Calculated properties

Within r2SCAN+rVV10, a stack of 6 WS2 monolayers in AbA BcB CaC BcB CaC BcB order (stacking sequence read from the bottom up, capital letters denote anions) (remark: not checked against measurements) is found to have a share of the conduction band minimum on layer 5 from the bottom of 12 % and a share of the conduction band minimum on layer 6 from the bottom of 5 %.